Computed values

- BaYCuTe3 in Cmcm, orthorhombic: r2SCAN+rVV10 Cu–Te nearest-neighbor distance 2.64 Å, Y–Te nearest-neighbor distance 3.02 Å, Ba–Te nearest-neighbor distance 3.46 Å
- Na3AuO2 in P42/mnm: r²SCAN Au–O nearest-neighbor distance 2.00 Å, Na–O nearest-neighbor distance 2.24 Å
- Cu3Au-type TiPt3: r²SCAN Ti–Pt nearest-neighbor distance 2.77 Å
- SrCr4Se8 in R-3m, rhombohedral: r2SCAN+rVV10 Cr–Se nearest-neighbor distance 2.49 Å, Sr–Se nearest-neighbor distance 3.05 Å
- C6H18Cl4MnN2 in P21/c, monoclinic: r2SCAN+rVV10 N–H nearest-neighbor distance 1.03 Å, H–C nearest-neighbor distance 1.09 Å, H–Cl nearest-neighbor distance 2.18 Å, Mn–Cl nearest-neighbor distance 2.48 Å
- TlZn(SO4)Cl in P21/c: r²SCAN S–O nearest-neighbor distance 1.45 Å, Zn–O nearest-neighbor distance 1.94 Å, Zn–Cl nearest-neighbor distance 2.19 Å, Tl–O nearest-neighbor distance 2.86 Å
- CdSnGeAsP in P1: r²SCAN Ge–P nearest-neighbor distance 2.44 Å, Ge–As nearest-neighbor distance 2.48 Å, Sn–P nearest-neighbor distance 2.58 Å, Cd–P nearest-neighbor distance 2.60 Å
- BiMnS2Br in C2/m: r²SCAN Mn–S nearest-neighbor distance 2.52 Å, Bi–S nearest-neighbor distance 2.60 Å, Mn–Br nearest-neighbor distance 2.69 Å
- TaSe3 in P21/m, monoclinic: r2SCAN+rVV10 distance between nearest selenium atoms 2.39 Å, Ta–Se nearest-neighbor distance 2.62 Å
- FeTiTe in F-43m, cubic: r²SCAN Fe–Te nearest-neighbor distance 2.53 Å, Fe–Ti nearest-neighbor distance 2.53 Å
- LiCrGe2O6 in C2/c, monoclinic: r2SCAN+U Ge–O nearest-neighbor distance 1.71 Å, Cr–O nearest-neighbor distance 1.91 Å, Li–O nearest-neighbor distance 2.10 Å
- NaBaP in P-62m, hexagonal: r2SCAN+rVV10 Na–P nearest-neighbor distance 3.02 Å, Ba–P nearest-neighbor distance 3.27 Å
- Y2Pt2O7 in Fd-3m, cubic: r²SCAN Pt–O nearest-neighbor distance 2.02 Å, Y–O nearest-neighbor distance 2.21 Å
- NaTbGeO4 in Pnma, orthorhombic: r²SCAN Ge–O nearest-neighbor distance 1.73 Å, Tb–O nearest-neighbor distance 2.23 Å, Na–O nearest-neighbor distance 2.38 Å
- KTe3O6F in R-3: r²SCAN Te–O nearest-neighbor distance 1.90 Å, Te–F nearest-neighbor distance 2.46 Å, K–F nearest-neighbor distance 2.67 Å
- FeGeO3 clinopyroxene in C2/c: r2SCAN+U Ge–O nearest-neighbor distance 1.72 Å, Fe–O nearest-neighbor distance 2.03 Å
- Co3Cr4(PO4)6 in P-1: r2SCAN+U P–O nearest-neighbor distance 1.48 Å, Cr–O nearest-neighbor distance 1.89 Å, Co–O nearest-neighbor distance 2.00 Å
- Ge5Se6 in C2/m, monoclinic: r²SCAN Ge–Se nearest-neighbor distance 2.61 Å
- Sr4Al6MoO16 in I-4m2, tetragonal: r²SCAN Al–O nearest-neighbor distance 1.73 Å, Mo–O nearest-neighbor distance 1.77 Å, Sr–O nearest-neighbor distance 2.60 Å
- Ba3NbF10 in Cmcm, orthorhombic: r²SCAN Nb–F nearest-neighbor distance 2.01 Å, Ba–F nearest-neighbor distance 2.61 Å
- TaNi2Te3 in P21/m, monoclinic: r2SCAN+rVV10 distance between nearest nickel atoms 2.49 Å, Ni–Te nearest-neighbor distance 2.51 Å, Ni–Ta nearest-neighbor distance 2.62 Å
- Sc4SiS3 in I4/mmm, tetragonal: r²SCAN Sc–Si nearest-neighbor distance 2.61 Å, Sc–S nearest-neighbor distance 2.64 Å
- goethite (FeO(OH)) in Pnma, orthorhombic: r2SCAN+U O–H nearest-neighbor distance 0.98 Å, Fe–O nearest-neighbor distance 1.93 Å
- La3Mn2Sb3O14 in R-3m: r2SCAN+U Sb–O nearest-neighbor distance 1.94 Å, Mn–O nearest-neighbor distance 2.01 Å, La–O nearest-neighbor distance 2.38 Å